Simulation summary

Calculations on the band of the O-H stretch of hydrogen-bonded OH bonded to Si (the higher in wavenumber of 2 such; one mode per cell) at the reacting site before the step O-H* + O-Hf(OH)3* → (O)2Hf(OH)2* + H2O (earlier: HfCl4 binds at O-H and loses Cl as HCl, then H2O replaces the grafted group's Cl with OH, releasing HCl (three times)) on amorphous SiO2 with 4.1 OH per nm² (1.5 nm² cell) with rev-vdW-DF2 (remark: such values missed their lab check in r2SCAN+rVV10; one small patch, and a learned potential made the glass) yield a wave number (harmonic) of 3384 1/cm.